DFT results

compound, symmetry, functional, result
strontium rhodium hydride SrRh2H7, "Cmmm, orthorhombic", DFT (r2SCAN), Sr 4d contribution to N(EF) in states per eV per Sr atom 0.073; Rh 4d contribution to N(EF) in states per eV per Rh atom 0.22; H 1s contribution to N(EF) in states per eV per H atom 0.029
Zr3NiRhPtAl3, "P-6, hexagonal", DFT (r2SCAN), Zr 4d contribution to N(EF) in states per eV per Zr atom 0.57; Ni 3d contribution to N(EF) in states per eV per Ni atom 0.30; Rh 4d contribution to N(EF) in states per eV per Rh atom 0.32; Pt 5d contribution to N(EF) in states per eV per Pt atom 0.23; Al 3p contribution to N(EF) in states per eV per Al atom 0.31
magnesium palladium arsenide MgPd3As, "C2/m, monoclinic", DFT (r2SCAN), Pd 4d contribution to N(EF) in states per eV per Pd atom 0.29; As 4s contribution to N(EF) in states per eV per As atom 0.075; As 4p contribution to N(EF) in states per eV per As atom 0.52
hafnium aluminum silicide Hf4AlSi, "I422, tetragonal", DFT (r2SCAN), Hf 5d contribution to N(EF) in states per eV per Hf atom 0.73; Al 3p contribution to N(EF) in states per eV per Al atom 0.32; Si 3p contribution to N(EF) in states per eV per Si atom 0.13
vanadium chromium germanide V2Cr3Ge, "P63/mmc, hexagonal", DFT (r2SCAN), V 3d contribution to N(EF) in states per eV per V atom 0.53; Cr 3d contribution to N(EF) in states per eV per Cr atom 0.30; Ge 4s contribution to N(EF) in states per eV per Ge atom 0.013; Ge 4p contribution to N(EF) in states per eV per Ge atom 0.13
ScZr2NiAg2Al3, "Amm2, orthorhombic", DFT (r2SCAN), Sc 3d contribution to N(EF) in states per eV per Sc atom 1.08; Zr 4d contribution to N(EF) in states per eV per Zr atom 1.53; Ni 3d contribution to N(EF) in states per eV per Ni atom 0.33; Ag 4d contribution to N(EF) in states per eV per Ag atom 0.11; Al 3p contribution to N(EF) in states per eV per Al atom 0.34
Ca-Pd-Pt compound Ca2PdPt3, "R-3m, rhombohedral", DFT (r2SCAN), Ca 3d contribution to N(EF) in states per eV per Ca atom 0.22; Pd 4d contribution to N(EF) in states per eV per Pd atom 0.53; Pt 5d contribution to N(EF) in states per eV per Pt atom 0.60
Sc-Zr-Al compound ScZr3Al2, "Pnma, orthorhombic", DFT (r2SCAN), Sc 3d contribution to N(EF) in states per eV per Sc atom 1.00; Zr 4d contribution to N(EF) in states per eV per Zr atom 0.76; Al 3p contribution to N(EF) in states per eV per Al atom 0.30
Ca-Au-Ga compound Ca2Au3Ga6, "P-62m, hexagonal", DFT (r2SCAN), Ca 3d contribution to N(EF) in states per eV per Ca atom 0.27; Au 5d contribution to N(EF) in states per eV per Au atom 0.077; Ga 4s contribution to N(EF) in states per eV per Ga atom 0.052; Ga 4p contribution to N(EF) in states per eV per Ga atom 0.35
holmium palladium germanide Ho3Pd4Ge4, "Immm, orthorhombic", DFT (r2SCAN), Ho 5d contribution to N(EF) in states per eV per Ho atom 0.65; Pd 4d contribution to N(EF) in states per eV per Pd atom 0.42; Ge 4s contribution to N(EF) in states per eV per Ge atom 0.023; Ge 4p contribution to N(EF) in states per eV per Ge atom 0.55
SrRu2Al9, P6/mmm, DFT (r2SCAN), Sr 4d contribution to N(EF) in states per eV per Sr atom 0.15; Ru 4d contribution to N(EF) in states per eV per Ru atom 0.45; Al 3p contribution to N(EF) in states per eV per Al atom 0.31
titanium vanadium selenide Ti4VSe8, "C2/m, monoclinic", DFT (r2SCAN), Ti 3d contribution to N(EF) in states per eV per Ti atom 1.10; V 3d contribution to N(EF) in states per eV per V atom 0.40; Se 4p contribution to N(EF) in states per eV per Se atom 0.089
UFeAs, C2/m, DFT (r2SCAN), U 6d contribution to N(EF) in states per eV per U atom 0.042; U 5f contribution to N(EF) in states per eV per U atom 0.13; Fe 3d contribution to N(EF) in states per eV per Fe atom 0.024; As 4s contribution to N(EF) in states per eV per As atom 0.00; As 4p contribution to N(EF) in states per eV per As atom 0.015
lanthanum iridium bismuth oxide La3IrBiO, "P21/m, monoclinic", r2SCAN+rVV10, La 5d contribution to N(EF) in states per eV per La atom 0.75; La 4f contribution to N(EF) in states per eV per La atom 0.058; Ir 5d contribution to N(EF) in states per eV per Ir atom 0.089; Bi 6s contribution to N(EF) in states per eV per Bi atom 0.015; Bi 6p contribution to N(EF) in states per eV per Bi atom 0.29; O 2p contribution to N(EF) in states per eV per O atom 0.048
Sr-Pt-Zn-Sn compound Sr2PtZn3Sn4, "P-4m2, tetragonal", DFT (r2SCAN), Sr 4d contribution to N(EF) in states per eV per Sr atom 0.33; Pt 5d contribution to N(EF) in states per eV per Pt atom 0.34; Zn 3d contribution to N(EF) in states per eV per Zn atom 0.010; Sn 5s contribution to N(EF) in states per eV per Sn atom 0.050; Sn 5p contribution to N(EF) in states per eV per Sn atom 0.41
Y4NBr3Cl2, C2/m, r2SCAN+rVV10, Y 4d contribution to N(EF) in states per eV per Y atom 0.15; N 2p contribution to N(EF) in states per eV per N atom 0.008; Br 4p contribution to N(EF) in states per eV per Br atom 0.008; Cl 3p contribution to N(EF) in states per eV per Cl atom 0.005
calcium platinum arsenide CaPt3As, "I4mm, tetragonal", DFT (r2SCAN), Ca 3d contribution to N(EF) in states per eV per Ca atom 0.32; Pt 5d contribution to N(EF) in states per eV per Pt atom 0.42; As 4s contribution to N(EF) in states per eV per As atom 0.082; As 4p contribution to N(EF) in states per eV per As atom 0.47
Ca-Y-Mg compound CaYMg2, "P4/mmm, tetragonal", DFT (r2SCAN), Ca 3d contribution to N(EF) in states per eV per Ca atom 0.42; Y 4d contribution to N(EF) in states per eV per Y atom 1.13
scandium chromium boride ScCr2B6, "P6/mmm, hexagonal", DFT (r2SCAN), Sc 3d contribution to N(EF) in states per eV per Sc atom 0.14; Cr 3d contribution to N(EF) in states per eV per Cr atom 0.60; B 2p contribution to N(EF) in states per eV per B atom 0.065
Cu14GeSi, Amm2, DFT (r2SCAN), Cu 3d contribution to N(EF) in states per eV per Cu atom 0.094; Ge 4s contribution to N(EF) in states per eV per Ge atom 0.10; Ge 4p contribution to N(EF) in states per eV per Ge atom 0.31; Si 3p contribution to N(EF) in states per eV per Si atom 0.32
Ta2RhS6, C2/m, r2SCAN+rVV10, Rh 4d contribution to N(EF) in states per eV per Rh atom 0.63; Ta 5d contribution to N(EF) in states per eV per Ta atom 0.15; S 3p contribution to N(EF) in states per eV per S atom 0.15
palladium gold germanide Pd8AuGe2, "Immm, orthorhombic", DFT (r2SCAN), Pd 4d contribution to N(EF) in states per eV per Pd atom 0.31; Au 5d contribution to N(EF) in states per eV per Au atom 0.24; Ge 4s contribution to N(EF) in states per eV per Ge atom 0.095; Ge 4p contribution to N(EF) in states per eV per Ge atom 0.38
Y-Pd-Au-Ga compound Y2Pd3AuGa4, "P-4m2, tetragonal", DFT (r2SCAN), Y 4d contribution to N(EF) in states per eV per Y atom 0.91; Pd 4d contribution to N(EF) in states per eV per Pd atom 0.25; Au 5d contribution to N(EF) in states per eV per Au atom 0.15; Ga 4s contribution to N(EF) in states per eV per Ga atom 0.048; Ga 4p contribution to N(EF) in states per eV per Ga atom 0.53
Ca6Ag2P, P21/c, DFT (r2SCAN), Ca 3d contribution to N(EF) in states per eV per Ca atom 0.37; Ag 4d contribution to N(EF) in states per eV per Ag atom 0.015; P 3p contribution to N(EF) in states per eV per P atom 0.13
Ta4CS5, "C2/m, monoclinic", DFT (r2SCAN), Ta 5d contribution to N(EF) in states per eV per Ta atom 0.29; C 2p contribution to N(EF) in states per eV per C atom 0.025; S 3p contribution to N(EF) in states per eV per S atom 0.061
Sm-Pd-Pb compound Sm2Pd2Pb, "P4/mbm, tetragonal", DFT (r2SCAN), Sm 5d contribution to N(EF) in states per eV per Sm atom 0.72; Pd 4d contribution to N(EF) in states per eV per Pd atom 0.13; Pb 6s contribution to N(EF) in states per eV per Pb atom 0.032; Pb 6p contribution to N(EF) in states per eV per Pb atom 0.44
Sr-Pd-Bi compound Sr2Pd3Bi4, "Fmmm, orthorhombic", r2SCAN+rVV10, Sr 4d contribution to N(EF) in states per eV per Sr atom 0.39; Pd 4d contribution to N(EF) in states per eV per Pd atom 0.23; Bi 6s contribution to N(EF) in states per eV per Bi atom 0.029; Bi 6p contribution to N(EF) in states per eV per Bi atom 0.56
calcium nickel platinum phosphide Ca2Ni3PtP4, "P-4m2, tetragonal", DFT (r2SCAN), Ca 3d contribution to N(EF) in states per eV per Ca atom 0.20; Ni 3d contribution to N(EF) in states per eV per Ni atom 0.65; Pt 5d contribution to N(EF) in states per eV per Pt atom 0.58; P 3p contribution to N(EF) in states per eV per P atom 0.34
Sr-Mg-Zn compound SrMgZn10, "Pmmm, orthorhombic", DFT (r2SCAN), Sr 4d contribution to N(EF) in states per eV per Sr atom 0.80; Zn 3d contribution to N(EF) in states per eV per Zn atom 0.007
lanthanum lutetium selenide La2LuSe3, "P-3m1, trigonal", r2SCAN+rVV10, La 5d contribution to N(EF) in states per eV per La atom 0.82; La 4f contribution to N(EF) in states per eV per La atom 0.22; Lu 5d contribution to N(EF) in states per eV per Lu atom 0.60; Lu 4f contribution to N(EF) in states per eV per Lu atom 0.002; Se 4p contribution to N(EF) in states per eV per Se atom 0.066
Zn-Ga-Al compound ZnGa12Al6, "R-3, rhombohedral", DFT (r2SCAN), Zn 3d contribution to N(EF) in states per eV per Zn atom 0.017; Ga 4s contribution to N(EF) in states per eV per Ga atom 0.11; Ga 4p contribution to N(EF) in states per eV per Ga atom 0.31; Al 3p contribution to N(EF) in states per eV per Al atom 0.23
Sr3InGaSn2, Imm2, DFT (r2SCAN), Sn 5p contribution to N(EF) in states per eV per Sn atom 0.17